| Formula | Space group | System | Theory | Remark | Charge state stable across the entire band gap [e] |
|---|---|---|---|---|---|
| GaN (gallium nitride) | - | silicon-scandium pair (Si_Ga–Sc_Ga) | HSE | shallow levels aren't counted | 1 |
| Si | - | fluorine-boron pair (F_i–B_Si) | HSE | shallow levels aren't counted | 0 |
| CuAu-I ordered InGaAs2 | P-4m2 | S on As's site next to Zn on Ga's site, an ordered alloy | HSE | shallow levels aren't counted | 0 |
| zincblende SiGe | - | antimony-antimony pair (Sb_Si–Sb_Si), atomically ordered alloy | HSE | shallow levels aren't counted | 2 |
| ZnO (zinc oxide) | - | silicon-indium pair (Si_Zn–In_Zn) | HSE | shallow levels aren't counted | 3 |